Calculated properties

OH-terminated amorphous SiO2 (4.1 OH nm⁻²), reaction OH* + PhCOOH → C7H5O2* + H2O (PhCOOH = benzoic acid), cell footprint 1.45 nm², gas pressure set to 10 Pa by transition-state theory on optB88-vdW//r²SCAN+rVV10 (remark: r2SCAN+rVV10 missed its lab check on sticking probabilities; an unconfirmed saddle; one patch of a glass that a learned potential made; the slab has a lower form; with estimated vibrations) => log10 of the site-normalised net rate (s⁻¹) at 150 °C, parallel reactions not considered -0.6, log10 of the site-normalised net rate (s⁻¹) at 250 °C, parallel reactions not considered 1.9, log10 of the site-normalised net rate (s⁻¹) at 350 °C, parallel reactions not considered 1.7, log10 of the site-normalised net rate (s⁻¹) at 450 °C, parallel reactions not considered 1.5